## IrY₂Si (Amm2, #38), +1% [001] uniaxial strain
r2SCAN results
remark: without LO-TO splitting
highest zone-center phonon frequency: 327 cm⁻¹

## SnGeSSe₃ (P3m1, #156)
r2SCAN+D3(BJ) results
lattice constant a: 3.669 Å
lattice constant c: 12.25 Å
density: 5.353 g/cm³
mean distance to the nearest neighbour: 2.592 Å

## HfZnIn (P63/mmc)
MACE-MPA-0 (machine-learned potential) results
formation energy: -0.12 eV per atom

## Sn₄HgS₅ (R3̄m, #166)
MACE-MPA-0 (machine-learned potential) results
volume: 24.2 Å³ per atom